DFT results

the gas-phase protolysis MoOCl3 + HCOOH → MoO(HCOO)Cl2 + HCl by r²SCAN-D4//ωB97X-D3(BJ) (remark: the same calculation in ωB97M-V missed its lab check on transition metals' reaction enthalpies) → enthalpy of reaction at 298 K -20.4 kJ/mol
alpha-quartz SiO2, interstitial fluorine atom next to substitutional zirconium on the silicon site, charge-state-specific ground-state geometry by hybrid DFT (HSE06) (remark: the supercell may bias an open shell's anisotropy; not checked against measurements) → ε(0/-1) − E_VBM at ΔV/V = -1.5% (hydrostatic) 1.859 eV, thermodynamic transition level ε(0/-1) relative to the valence band maximum under -2% biaxial strain in the (001) plane 2.072 eV, ε(0/-1) − E_VBM for the lowest-energy orientation under [100] uniaxial stress at -1% strain 1.854 eV
bare monoclinic ZrO2(-111), Si atom (in Cl2Si; bonded to 2 Cl, and to 2 O of the surface) of the adsorbed product of the step SiCl3* → SiCl2* + Cl* (earlier: Si2Cl6 dissociates at its bond to SiCl3; SiCl3 = trichlorosilyl), coverage 0.75 per nm² by r²SCAN on r²SCAN+rVV10 geometries (remark: the product may have lower forms) → net Bader charge of the silicon atom in the ground state 3.06 e, QTAIM charge of Si in the presence of the core hole, including the hole's charge 2.92 e, core-hole-induced increase in the adsorbate's Bader electron count (overestimates CT) 0.47
amorphous Ta2O5 surface with OH at an areal density of 4.7 nm⁻², N atom (in C8H26HfN4; bonded to H, 2 C and Hf; donating an H bond to O; one of 2 alike) of reacted Hf(NMe2)4 (turned into C8H26HfN4 (with H2 from the slab, on O)), surface concentration Γ = 0.79 nm⁻² by PBEsol ΔSCF on r²SCAN+rVV10 geometries (remark: its lab check passed, but had no case like this; one small patch, and a learned potential made the glass; the surface is metastable, as it has a lower form; other products may be lower) → binding energy E_b of the nitrogen 1s level with respect to the vacuum level of the surface without adsorbates (calibrated to one measured line) 404.84 eV
V_O near the a-Al2O3/a-SiO2 interface, 5.2 Å into the amorphous Al2O3 from interface 1, total charge 0, reaction: among the atoms of the O vacancy + H2, a step that breaks Al-O, Al-H, Al-H, Al-O, Al-H and Al-O and forms Al-O, Al-O, Al-O and Al-H by HISS (remark: one path at one site in one model; a more direct path may be much lower; not checked against measurements) → forward activation energy 0.55 eV
interstitial oxygen near the interface between amorphous HfO2 and monolayer WS2, 0.1 Å into the monolayer WS2 from interface 1, bonded to 1 S at charge 0, bonded to 1 H + 1 Hf at charge -2 by HSE06+D3(BJ) (remark: one site in one model; the defect moves or rebonds away from this site) → total spin moment in charge state -2 0.00 μ_B, nearest-neighbor distance of the O atom, to H, charge state -2 0.982 angstrom, Q(O) from IAO analysis, charge state -2 -0.83 e
monoclinic HfO2 [P21/c], Ba on Hf's site next to a vacancy of O, charge -3, spin 1/2, on the O site with 3 Hf at a mean 2.08 Å, about C1 symmetry, nucleus: Ba with 7 O at 2.39 to 3.08 Å, part of the defect, 3.39 Å from the atom with the most spin by r²SCAN on HSE06 geometries → e²qQ/h of ¹³⁷Ba -122 MHz, net unpaired spin inside the atomic Voronoi polyhedron 0.022 electrons
the reaction CH3CH2CH2* → CH3CH2CH* + H* on Al/Cu-terminated θ-CuAl2(101) by RPBE//rev-vdW-DF2 → activation energy from the adsorbed reactant 1.40 eV